Q: What does r2SCAN meta-GGA give for Y substituting for Sr in Sr2SnO4 [P42/ncm] (1 in 8)?
A: The a is 5.820 Å, the lattice constant c is 12.47 Å, the doped-site bond distance d_avg, averaged over the 7 nearest neighbours is 2.494 Å and the volume change per atom is 1.361 %.

Task: estimate the HSE06 hybrid DFT result for Ga4InP2Sb3 [Cm, no. 8].
Answer: DOS near EF (about ±0.4 eV) 0.010 states/eV per atom

Task: estimate the DFT (PBEsol) result for Ca2Ga2O5 [Ima2].
Answer: E_form -2.50 eV atom⁻¹

Q: What does DFT (PBEsol) give for TiHfN [C2/m, no. 12]?
A: The E_form is -1.36 eV atom⁻¹.

Q: What does HSE06 hybrid DFT give for a (010)-oriented surface of Au2RbPSe4 [I222, no. 23] (t_film = 4.0 Å)?
A: The calculated electronic band gap is 2.94 eV.

Task: estimate the DFT (PBEsol) result for ordered Fe3Al0.25Ga0.75 [Imm2, no. 44].
Answer: calculated electronic band gap 0.00 eV

Task: estimate the HSE06 hybrid DFT result for a (001)-oriented surface of TlNa4I5 [Immm, no. 71] (t_film = 11.5 Å).
Answer: mean nearest-neighbor separation 3.150 Å, separation of the film's two opposite outermost atomic planes 9.438 Å and shortest interatomic distance d_min 3.037 Å

Task: estimate the DFT (PBEsol) result for a (10-11) film of IrPd2Sn4 (about 11 Å thick (on the ordered crystal's own axes), with Pb for the outermost Sn).
Answer: work function φ 3.99 eV

Q: What does DFT (PBEsol) give for CuCsSe [Cmcm, no. 63] (remark: without LO-TO splitting)?
A: The maximum zone-center phonon frequency (no LO-TO splitting) is 339 cm⁻¹.

Task: estimate the MACE-MPA-0 (machine-learned potential) result for a (010)-oriented surface of GeSiCSn [Pmm2, no. 25] (t_film = 9.4 Å).
Answer: surface energy σ 0.91 J/m²

Task: estimate the r2SCAN meta-GGA result for a neutral Zn antisite on the Te site (site 8 of 10) in Zn8CdMgTe10 [P1, no. 1] (simulation box of 40 atoms).
Answer: average outward movement of the atoms coordinating the defect site -0.008 Å and maximum host-atom displacement Δr_max 0.326 Å

Q: What does v2-sregTM give for RuIrO4 [P21/c, no. 14]?
A: The calculated electronic band gap is 0.00 eV.

Task: estimate the r2SCAN meta-GGA result for TaTl2RbSe4 [I-42m, no. 121].
Answer: median ħω of optical transitions 4.744 eV

Task: estimate the DFT (PBEsol) result for Na5H4F [C2/m, no. 12].
Answer: polycrystalline shear wave velocity 3.580 km s⁻¹ and Debye temperature (elastic) 494.4 K

Q: What does HSE06 hybrid DFT give for a neutral Y vacancy (site 1 of 2) in HfY2CaAs4 [P2/m, no. 10] (simulation box of 32 atoms)?
A: The DOS near EF (about ±0.4 eV) is 0.235 states/eV per atom.

Q: What does vdW-DF-cx give for a (010)-oriented surface of NiCoRu [Pmm2, no. 25] (t_film = 5.3 Å)?
A: The work function φ is 4.67 eV.

Q: What does r2SCAN meta-GGA give for In2Cu2TeS3 [C2, no. 5]?
A: The E_mix (ref. CuInS2 and CuInTe2, both I-42d) is 28.84 meV per atom.

Q: What does DFT (PBEsol) give for a (11-20)-oriented surface of ordered Hf0.5Zr0.5N [P63/mmc, no. 194] (t_film = 7.9 Å)?
A: The work function φ is 3.40 eV.

Task: estimate the DFT-LDA result for the (11-20) surface of V2CS [R-3m] (7.6 Å film).
Answer: calculated electronic band gap 0.00 eV

Task: estimate the DFT (PBEsol) result for a neutral O vacancy (site 8 of 8) in ordered Mg0.125Zn0.875O [Cm, no. 8] (pure-element reservoirs, 32-atom supercell).
Answer: formation energy E_f 3.89 eV

Task: estimate the PBEsol+DMFT result for Co2SrPAs [I4mm, no. 107].
Answer: maximum dynamically screened moment of a d shell in the paramagnetic state 0.262 μ_B and largest instantaneous d-electron local moment 1.408 μ_B

Q: What does SOGGA give for a (110)-oriented surface of Ni2CoFe2Mn [P4/mmm, no. 123] (t_film = 6.9 Å)?
A: The magnetization M is 1.97 Bohr magnetons per atom.

Task: estimate the r2SCAN meta-GGA result for Pb substituting for Al in BaZn3Al4 [P4/mmm] (1 in 16).
Answer: a 4.421 Å, lattice constant c 8.459 Å, doped-site bond distance d_avg, averaged over the 9 nearest neighbours 2.991 Å and volume change per atom 2.243 %

Q: What does MN15 give for SnMg3STe2Se [Cm, no. 8]?
A: The calculated electronic band gap is 2.41 eV.

Q: What does DFT-LDA give for a (100)-oriented surface of CoLaSi3 [I4mm, no. 107] (t_film = 8.3 Å) (remark: doubtful: it includes the strain energy of another functional's geometry)?
A: The surface energy σ is 1.52 J/m².

Q: What does r2SCAN meta-GGA give for a film with its surfaces parallel to the (11-20) planes of Ga4N3P (slab thickness of about 8 Å, indexed in the ordered cell, P atoms nearest the surface replaced with Sb)?
A: The EA is 4.10 eV.

Task: estimate the r2SCAN+D3(BJ)-ATM result for a Hf-for-Ti substitution (site 1 of 2) in Ti3NbO8 [C2/m, no. 12] (1 in every 12 substituted).
Answer: substitution energy -1.02 eV

Task: estimate the optB88-vdW result for Te3As4 [R-3m, no. 166] (remark: doubtful).
Answer: DOS near EF (about ±0.4 eV) 0.225 states/eV per atom

Q: What does r2SCAN meta-GGA give for a (10-10)-oriented surface of beta-Cr2N (t_film = 4.1 Å)?
A: The work function φ is 4.23 eV.
Measurements on Cr2N (P-31m) find a work function of 3.45 eV (film, ion-plasma coating, glow-discharge cleaned, contact potential difference).

Task: estimate the vdW-DF-cx result for a (010)-oriented surface of VNaCs2O4 [P21/m, no. 11] (t_film = 12.3 Å).
Answer: ionization potential (IP) 4.75 eV

Task: estimate the PET-OMat-S (machine-learned potential) result for a (010)-oriented surface of La3PSe2 [C2/m, no. 12] (t_film = 19.1 Å).
Answer: surface energy σ 1.10 J/m²

Task: estimate the r2SCAN meta-GGA result for a neutral Mg vacancy in Pd6MnMg [I4mm, no. 107] (simulation box of 32 atoms).
Answer: average outward movement of the atoms coordinating the defect site -0.031 Å and maximum host-atom displacement Δr_max 0.039 Å